First-principles data

rhombohedral ZrOHBr [R3m, No. 160]
functional: r2SCAN+D3(BJ)
volume: 15 Å³/atom

tetragonal Sc2Hf3ZrZn6 [I4mm, No. 107]
functional: r2SCAN meta-GGA
E_f: -0.3 eV/atom

tetragonal Pt2PdAl [P4/mbm, No. 127], Co_Pt center, 1 in 16
functional: BEEF-vdW
D(E) averaged from about 0.4 eV below to about 0.4 eV above E_F: 0.567 states/eV per atom
spin polarization near the Fermi level: -12.45 %
net spin magnetisation per cell: 2.661 Bohr magnetons
highest spin moment of any atom: 1.707 Bohr magnetons

InAl4P2As3 [I-4m2], neutral Al-on-As antisite (next to 2 Al and 2 In), 30-atom cell, from the pure elements
functional: DFT-LDA
remark: doubtful: it includes the strain energy of another functional's geometry
E_f: 2.9 eV